Computed values

Crystal	Space group	Functional	Result
tetragonal Pd$_{5}$SnSe	P4/mmm, tetragonal	r2SCAN	⟨q$_{Bader}$⟩(Pd) -0.13 e; ⟨q$_{Bader}$⟩(Sn) 0.88 e; ⟨q$_{Bader}$⟩(Se) -0.22 e
orthorhombic La$_{2}$Cu$_{2}$Ga	Cmmm, orthorhombic	r2SCAN	volume per atom 22.6 A^3/atom
InGa2Al2	C2/m	r2SCAN	Ga 4p orbital occupancy per atom 2.3; centre of gravity of the occupied Ga 4p states with respect to the Fermi energy -3.54 eV; Al 3p orbital occupancy per atom 1.9; centre of gravity of the occupied Al 3p states with respect to the Fermi energy -4.19 eV
monoclinic Ba$_{6}$Ca$_{2}$Ru$_{3}$TaO$_{18}$	Cm, monoclinic	HSE06	calculated min. direct gap 2.72 eV